Computed values

crystal & symmetry & case & theory & remark & result \\
\hline
ordered In$_{0.5}$Ga$_{0.5}$Se & R3m & two-dimensional (2D) nanosheet, 3-layer & r²SCAN & doubtful: it includes the strain energy of another functional's geometry & energy of cleavage 0.0 J m⁻² \\
LuScSbBi & R3m & (11$\bar{2}$0) surface plane, d$_{slab}$ = 8.6 Å & PW91 & doubtful: it includes the strain energy of another functional's geometry & E$_{surf}$ 0.9 J m⁻² \\
CdInAlS4 & - & neutral S vacancy (next to 3 Cd and 1 In) in a sheet, 28-atom cell & GGA-PBE & doubtful & E$_{vac}$ − E$_{VBM}$ 5.0 eV \\
GeBiSbTe4 & #160 & - & LAK & doubtful: the gap is so narrow that the bands may be inverted & orientationally averaged effective hole mass (harmonic average) 0.131 mₑ \\